DFT results

Compound, Symmetry, Theory, Remark, Energy of mixing from ZrPtGe and HfPtGe in the F-43m structure [meV/atom]
cubic Ge₄HfPt₄Zr₃, P4̄3m, PBE, doubtful: it includes the strain energy of another functional's geometry, -0.814